DFT results

At the SevenNet-l3i5 (machine-learned potential) level, Mg4Sc3Ag (space group P4/mmm) shows an elastic constant C44 of 35.34 GPa, a Poisson's ratio (Hill average) of 0.356, a longitudinal speed of sound in a polycrystal of 4.787 km/s, a transverse speed of sound in a polycrystal of 2.263 km/s and an elastic Debye temperature of 270.8 K. At the PET-MAD-S 1.6 (machine-learned potential) level, SrAg₂S₂ (space group P-3m1, No. 164) shows an elastic constant C44 of 18.84 GPa, a Poisson's ratio (Hill average) of 0.329, a longitudinal speed of sound in a polycrystal of 3.959 km/s, a transverse speed of sound in a polycrystal of 1.997 km/s and an elastic Debye temperature of 236.4 K.